According to r²SCAN, a Zn atom (bonded to 5 O; to 4 O without the defect; 2.76 Å from the defect) at interstitial H (charge -1; as a hydroxyl; nearest metals Zn at 2.4 Å, Zn at 2.5 Å, Ga at 2.5 Å, Zn at 2.8 Å and In at 3.1 Å) in amorphous mixed oxide of indium, gallium and zinc in the atomic proportions 1:3:2 (remark: such values missed their lab check; a learned potential made the glass; metals trap two of the electrons, and in HSE06 such forms are almost never as stable as charge +1; includes a lasting rearrangement of the glass; the sign means little, as η is near 1) has a zinc-67 quadrupolar coupling C_Q of 20.1 MHz and a quadrupole asymmetry parameter η of 0.92. According to LAK on r2SCAN geometries, a Zn atom (bonded to 4 O; 3.74 Å from the defect) at interstitial H (charge -1; as H on metal; nearest metals Zn at 1.6 Å, Zn at 1.7 Å, In at 2.7 Å, Zn at 2.7 Å and In at 2.8 Å) in a-In-Zn-O (cation ratio In:Zn = 1:3) (remark: such values missed their lab check; a learned potential made the glass; usually not the lowest form at this charge) has a zinc-67 quadrupolar coupling C_Q of 20.4 MHz. At the LAK on r2SCAN geometries level, a Zn atom (bonded to 3 O; to 4 O without the defect; 2.28 Å from the defect) at an O vacancy (charge +2; the missing O was bonded to 1 In and 3 Zn; nearest metals In at 2.0 Å, Zn at 2.0 Å, Zn at 2.3 Å, Zn at 3.1 Å and Zn at 3.2 Å) in a-InGaZnO$_{4}$ at a low density of 4.75 g/cm³ (remark: such values missed their lab check; a learned potential made the glass) shows a zinc-67 quadrupolar coupling C_Q of 44.9 MHz. At the r²SCAN level, a Zn atom (bonded to 4 O; 3.18 Å from the defect) at interstitial H (charge +1; as a hydroxyl; nearest metals Zn at 2.3 Å, Zn at 2.4 Å, Zn at 2.5 Å, Zn at 2.7 Å and Zn at 2.7 Å) in a-Ga-Zn-O (cation ratio Ga:Zn = 1:5) (remark: such values missed their lab check; a learned potential made the glass; includes a lasting rearrangement of the glass) shows a zinc-67 quadrupolar coupling C_Q of 16.0 MHz and a quadrupole asymmetry parameter η of 0.40.